Calculations on Sn_Hf-Ti_Hf in monoclinic HfO₂ (charge -1, spin 1/2, about C1 symmetry, nucleus: O with 3 Hf at 2.11 to 2.22 Å and 1 Ti at 2.19 Å, 2.19 Å from the atom with the most spin) with PBEsol on HSE06 geometries (remark: the sign means little, as η is near 1) yield an electric quadrupole interaction constant eQV_zz/h of O-17 of 0.67 MHz.

Calculations on Hf_Al-v_Al in sapphire (Al₂O₃) (charge +2, spin 2, about C1 symmetry, nucleus: O with 4 Al at 1.87 to 1.98 Å, 4.84 Å from the atom with the most spin) with r2SCAN on HSE06 geometries (remark: the ground state is unsure) yield an electric quadrupole interaction constant eQV_zz/h of O-17 of 3.06 MHz and a net unpaired spin inside the atomic Voronoi polyhedron of 0.144 electrons.